First-principles data

- Ba2Pb2CuFeO6 (Pnc2), transition: Néel: r2SCAN+U linear response molecular-field Néel point from a linear-response calculation 563 K, paramagnetic Curie temperature θ<sub>p</sub> from linear-response theory -516 K, magnon bandwidth from linear-response theory 62 meV, spin-wave speed c from linear-response exchange parameters 27.1 km s⁻¹
- Sn2 V1 (Fddd): DFT-r2SCAN compression modulus 68 GPa
- TiIrZn (P-3m1): DFT-r2SCAN atomic volume 14.5 Å³/atom
- (201)-oriented Bi1 Ca1 Pd1 surface (Pnma): DFT-r2SCAN surface energy σ 0.73 J m⁻²
- Au1 S2 Tl1 (P4/mbm): AFQMC on cohesion (against r2SCAN) change in cohesive energy on going from DFT to auxiliary-field QMC 0.07 eV/atom
- Se1 Si1 (Fm-3m): r2SCAN+rVV10 atomic volume 19.9 Å³/atom
- B1 Ni6 Si2 (P-62m): DFT-r2SCAN shear elastic modulus 87 GPa, Young's modulus (Y) 233 GPa
- B2 Nb1 W1 (Amm2): DFT-r2SCAN net spin moment 0.00 μ_B/atom
- Mn13 Si3 (P4mm): PBEsol+DMFT at 600 K with a fixed double counting magnetic-ion contribution to the states at the poorer edge of the DMFT gap (0 if there is no gap or a wide band sets it) 0.00 %, DMFT average long-lived local moment per Mn atom 2.18 μB
- Zn2V3O8 (P63mc): r2SCAN+U compression modulus 163 GPa
- Ag2HgSiSe4 (Pmn21): DFT-HSE06 heat of formation -0.38 eV/atom
- Cd1 Rh1 Sr1 (P2<sub>1</sub>/c): DFT-r2SCAN shear elastic modulus 23.2 GPa, Young's modulus (Y) 62 GPa
- Ca2SBr2 (P-3m1): DFT-r2SCAN shear elastic modulus 10 GPa, Young's modulus (Y) 25 GPa
- As2 S5 (Fdd2): r2SCAN+rVV10 atomic volume 27.5 Å³/atom
- As1 Co1 Ge1 (P2<sub>1</sub>/c): PBEsol+DMFT at 600 K with a fixed double counting magnetic-ion contribution to the states at the poorer edge of the DMFT gap (0 if there is no gap or a wide band sets it) 0.00 %
- chalcopyrite BeGeAs<sub>2</sub>: DFT-r2SCAN compression modulus 77 GPa